{"compound": "iron cobalt germanide (FeCo2Ge)", "space_group": "P4/mmm", "system": "under biaxial strain of +1.6% in the (001) plane", "method": "DFT-PBEsol", "orbital magnetic moment of the most magnetic element [μB]": 0.069, "strain energy [meV/atom]": 2.336, "half-trace of the in-plane stress tensor (compression negative) [GPa]": 2.760}
{"compound": "intermetallic NbNiCo2", "space_group": "P4/mmm", "method": "SOGGA11", "orbital magnetic moment of the most magnetic element [μB]": 0.015}
{"compound": "iron palladium boride (Fe2PdB2)", "space_group": "P4/mbm", "method": "DFT (LDA)", "orbital magnetic moment of the most magnetic element [μB]": 0.027, "Poisson's ratio (Voigt–Reuss–Hill average)": 0.367, "longitudinal sound velocity vl (polycrystalline) [km/s]": 6.545, "transverse wave speed cT in a polycrystalline solid [km/s]": 2.995, "Debye temperature derived from elastic moduli [K]": 482.8}
{"compound": "intermetallic NbMnAl", "space_group": "P6_3/mmc", "system": "lattice parameters set to NbMnGa values", "method": "DFT (r2SCAN)", "remark": "doubtful", "orbital magnetic moment of the most magnetic element [μB]": 0.023}
{"compound": "L12 FePt3", "space_group": "Pm-3m", "method": "DFT-PBEsol", "remark": "not the ground state; doubtful", "orbital magnetic moment of the most magnetic element [μB]": 0.078}
{"compound": "CrFe2Pt", "space_group": "I-4m2", "method": "DFT-PBEsol", "remark": "doubtful", "orbital magnetic moment of the most magnetic element [μB]": 0.067, "G_VRH [GPa]": 120.0, "E_VRH [GPa]": 299.0, "elastic tensor component C11 [GPa]": 296.7, "elastic tensor component C12 [GPa]": 157.2, "elastic tensor component C13 [GPa]": 136.1}
{"compound": "intermetallic FePt2Co", "space_group": "Pmmm", "method": "DFT (r2SCAN)", "orbital magnetic moment of the most magnetic element [μB]": 0.068, "Poisson's ratio (Voigt–Reuss–Hill average)": 0.354, "longitudinal sound velocity vl (polycrystalline) [km/s]": 4.553, "transverse wave speed cT in a polycrystalline solid [km/s]": 2.165, "Debye temperature derived from elastic moduli [K]": 303.3}
{"compound": "intermetallic Co4PtCu", "space_group": "P-6", "method": "DFT (LDA)", "orbital magnetic moment of the most magnetic element [μB]": 0.071, "Poisson's ratio (Voigt–Reuss–Hill average)": 0.332, "longitudinal sound velocity vl (polycrystalline) [km/s]": 5.589, "transverse wave speed cT in a polycrystalline solid [km/s]": 2.805, "Debye temperature derived from elastic moduli [K]": 420.1}
{"compound": "intermetallic CoNiCu", "space_group": "P3m1", "system": "P = 4 GPa", "method": "DFT (LDA)", "orbital magnetic moment of the most magnetic element [μB]": 0.068}
{"compound": "MnPd2Al4", "space_group": "R-3m", "system": "on the lattice of MnNi2Al4", "method": "DFT (r2SCAN)", "remark": "doubtful", "orbital magnetic moment of the most magnetic element [μB]": 0.012}
{"compound": "intermetallic Co2PtPd", "space_group": "P4/nmm", "method": "DFT (LDA)", "orbital magnetic moment of the most magnetic element [μB]": 0.077, "Poisson's ratio (Voigt–Reuss–Hill average)": 0.297, "longitudinal sound velocity vl (polycrystalline) [km/s]": 5.467, "transverse wave speed cT in a polycrystalline solid [km/s]": 2.935, "Debye temperature derived from elastic moduli [K]": 421.4}
{"compound": "intermetallic NiPd2Fe", "space_group": "P4/mmm", "system": "under biaxial strain of +1% in the (001) plane", "method": "DFT (LDA)", "orbital magnetic moment of the most magnetic element [μB]": 0.098}
{"compound": "FeAlSn", "space_group": "I4mm", "system": "+1.5% biaxial strain in the (001) plane", "method": "DFT-PBEsol", "orbital magnetic moment of the most magnetic element [μB]": 0.044, "strain energy [meV/atom]": 3.117, "half-trace of the in-plane stress tensor (compression negative) [GPa]": 2.221}
{"compound": "intermetallic ZrMnPd6", "space_group": "P4/mmm", "method": "DFT (LDA)", "orbital magnetic moment of the most magnetic element [μB]": 0.016, "Poisson's ratio (Voigt–Reuss–Hill average)": 0.324, "longitudinal sound velocity vl (polycrystalline) [km/s]": 5.319, "transverse wave speed cT in a polycrystalline solid [km/s]": 2.715, "Debye temperature derived from elastic moduli [K]": 370.9}
{"compound": "intermetallic Ni7Sn", "space_group": "P-6m2", "method": "DFT (r2SCAN)", "remark": "doubtful", "orbital magnetic moment of the most magnetic element [μB]": 0.043}
{"compound": "intermetallic TaFeIrNi", "space_group": "Pmmm", "method": "DFT (LDA)", "orbital magnetic moment of the most magnetic element [μB]": 0.080, "Poisson's ratio (Voigt–Reuss–Hill average)": 0.275, "longitudinal sound velocity vl (polycrystalline) [km/s]": 5.417, "transverse wave speed cT in a polycrystalline solid [km/s]": 3.019, "Debye temperature derived from elastic moduli [K]": 429.7}
{"compound": "VMnAl2", "space_group": "P4/mmm", "system": "+3% biaxial strain in the (001) plane", "method": "DFT (r2SCAN)", "remark": "doubtful", "orbital magnetic moment of the most magnetic element [μB]": 0.019, "strain energy [meV/atom]": 17.14, "half-trace of the in-plane stress tensor (compression negative) [GPa]": 5.587}
{"compound": "full-Heusler ZrCo2Ga", "space_group": "Fm-3m", "method": "DFT-PBEsol", "orbital magnetic moment of the most magnetic element [μB]": 0.018}
{"compound": "CrMn2Co", "space_group": "Fm-3m", "method": "DFT (r2SCAN)", "remark": "doubtful", "orbital magnetic moment of the most magnetic element [μB]": 0.010}
{"compound": "B2 CoFe", "method": "BEEF-vdW", "orbital magnetic moment of the most magnetic element [μB]": 0.060}
{"compound": "ScHfIrCo", "space_group": "F-43m", "system": "-1% biaxial strain in the (110) plane", "method": "DFT-PBEsol", "orbital magnetic moment of the most magnetic element [μB]": 0.041, "strain energy [meV/atom]": 2.736, "half-trace of the in-plane stress tensor (compression negative) [GPa]": -2.757}
{"compound": "intermetallic CrFeIr2", "space_group": "Pmmm", "system": "under biaxial strain of +2% in the (001) plane", "method": "DFT-PBEsol", "remark": "doubtful", "orbital magnetic moment of the most magnetic element [μB]": 0.091, "strain energy [meV/atom]": 20.20, "half-trace of the in-plane stress tensor (compression negative) [GPa]": 12.32}
{"compound": "intermetallic CoNiAgCu", "space_group": "Pmm2", "system": "ε_[001] = -0.5%, uniaxial", "method": "DFT-PBEsol", "orbital magnetic moment of the most magnetic element [μB]": 0.121, "strain energy [meV/atom]": 0.194, "tension-positive uniaxial stress [GPa]": -0.820}
{"compound": "D03-ordered triiron aluminide", "method": "DFT-PBEsol", "orbital magnetic moment of the most magnetic element [μB]": 0.054}